First-principles data

According to r2SCAN ΔSCF on r2SCAN+rVV10 geometries, a C atom (in CH3; bonded to 3 H, and to Pt of the surface) of reacted SiMe3(NHSiMe3) (split into C5H16NSi2 (on Pt) and CH3 (on Pt)) on bare Pt(111) (coverage 0.94 per nm²) (remark: its lab check passed, but had no case like this; other products may be lower) has a C 1s binding energy (referenced to the Fermi level, calibrated to one measured line) of 283.23 eV.
According to HSE, V_O near the HfO2/GaN(0001) interface (depth 4.7 Å in a-HfO2 from interface 2 with the N face (000-1) of GaN, site with 3 Hf neighbours) (remark: one site in one model; this method missed its lab check) has an isotropic 177Hf hyperfine parameter at the most spin-polarized atom in charge state +1 of 112.8 MHz.
According to r2SCAN on r2SCAN+rVV10 geometries, a surface O atom (bonded to 3 Hf, and to O of the adsorbate; 1.7 Å below the adsorbate-free surface's top heavy atom) beside adsorbed atomic O on hydroxylated monoclinic HfO2(-111), with 2.3 terminal OH, 2.3 bridging OH and 2.3 H2O per nm² (coverage 0.76 per nm²) has a ground-state q_Bader(O) of -0.79 e.
At the optB88-vdW//rev-vdW-DF2 level, HCOOH* dissociating to HCO* + OH* on Ru(0001) carrying 1.3 preadsorbed (Cp) per square nanometre (1.59 nm² of surface per periodic cell) (remark: the same calculation in rev-vdW-DF2 missed its lab check on clean surfaces' barriers) shows an intrinsic activation energy of the surface step, from the adsorbed reactant of 0.20 eV.
At the r²SCAN level, an O atom (bonded to 2 Ga and 1 Zn; 2.92 Å from the defect) at an O vacancy holding one H (charge +1; as H on metal; the missing O was bonded to 3 Ga; nearest metals Ga at 1.6 Å, Ga at 2.2 Å, Ga at 2.7 Å, Zn at 3.2 Å and Ga at 3.5 Å) in amorphous GaZnO_x (Ga/Zn = 2/1) (remark: not checked against measurements; a learned potential made the glass; without the cell's charged background, about 0.2 eV higher per unit of positive charge; with the core hole its sign may differ) shows an initial-state oxygen 1s core-electron binding energy minus its mean value in the film without defects of 0.03 eV and an initial-state O 1s core-level binding energy shift relative to the same atom in the defect-free structure of -0.07 eV.
At the TASK level, Hf on Si's site near the interface of monoclinic HfO2(001) on amorphous SiO2 (layer: amorphous SiO2, distance from interface 2: 1.6 Å, bonded atoms: 4 O) (remark: one site in one model; one charge is only metastable; includes a wider rearrangement of the stack; not converged with the cell's size; the same calculation in HSE06 missed its lab check) shows an ε(-1/-2) − E_VBM (monoclinic HfO2) of 5.59 eV.
At the r2SCAN with semicore states level, an O atom (bonded to 3 In at 2.10 to 2.16 Å) in amorphous InGaO_x (In/Ga = 1/2) (defect-free, melt-quenched sample 5) (remark: such values missed their lab check; a learned potential made the glass) shows a ¹⁷O quadrupole coupling C_Q (eQV_zz/h) of 5.24 MHz.
According to DD-PBE0 on HSE06 geometries, a nearest-neighbor Mn_Ga–Be_i pair in α-GaN (charge +2, spin 2, about Cs symmetry, nucleus: Ga with 4 N at 1.94 to 1.98 Å, 3.15 Å from the atom with the most spin, mean of 2 alike) (remark: the isotropic part lacks core polarization) has an isotropic hf interaction constant a of ⁶⁹Ga of 9.36 MHz and a Ga-69 dipolar hyperfine constant A_dip (A∥ = A_iso + 2A_dip) of 0.61 MHz.